Computed values

Ag2Al2SSe3 (space group C2, #5) by MS2 → E_f -0.68 eV/atom
CaCu2GeSi (space group I4mm, #107) by DFT-PBEsol → E_f -0.44 eV/atom
PtSe2Te2Zr (space group P3m1, #156) by r2SCAN+rVV10 → E_f -0.86 eV/atom
HfO2Zr3 (space group C2/m, #12) by DFT-PBEsol → E_f -1.89 eV/atom